Calculated properties

monoclinic Ga₂O₃, Mg-for-Ga substitution (Mg_Ga), in its lowest form at each charge by DFT-HSE06 (remark: the supercell may bias an open shell's anisotropy; not checked against measurements) → slope of the defect formation energy versus biaxial strain in the (001) plane (tensile positive) for charge state 0 -61 meV/%, slope of defect formation energy vs. axial tensile strain, uniaxial stress in the [100] direction, q = 0 -14 meV/%
alpha-quartz SiO₂ (No. 154), O-site vacancy next to a F-for-O substitution (V_O–F_O), in its lowest form at each charge by DD-r²SCAN (remark: the supercell may bias an open shell's anisotropy; not checked against measurements) → slope of the defect formation energy versus biaxial strain in the (001) plane (tensile positive) for charge state 0 -7 meV/%, dE_f/dε for uniaxial stress ∥ [100] (ε > 0 in tension, q = 0, min. over orientations) -23 meV/%, highest slope of formation energy vs. tensile strain among defect orientations, uniaxial stress along [100], charge 0 31 meV/%
rutile SnO₂ (No. 136), Ga-for-Sn substitution (Ga_Sn), in its lowest form at each charge by HSEsol (remark: the supercell may bias an open shell's anisotropy; not checked against measurements) → slope of the defect formation energy versus biaxial strain in the (001) plane (tensile positive) for charge state 0 33 meV/%, slope of defect formation energy vs. axial tensile strain, uniaxial stress in the [100] direction, q = 0 6 meV/%
monoclinic ZrO₂ (No. 14), W-for-Zr substitution (W_Zr), in its lowest form at each charge by DFT-HSE06 (remark: the supercell may bias an open shell's anisotropy; not checked against measurements) → gradient of formation energy against tensile biaxial strain, (001) plane, charge +1, p-type limit (E_F at VBM) 133 meV/%, strain sensitivity of the charged-state formation energy at the VBM, q = +1, uniaxial tensile stress along [100], signed per unit tensile strain 64 meV/%